LDA (VWN) run on TiTaRu2 (110) in Fm-3m, cubic, thickness t = 4.4 Å (remark: doubtful: it includes the strain energy of another functional's geometry) finished: E_surf = 2.5 J m-2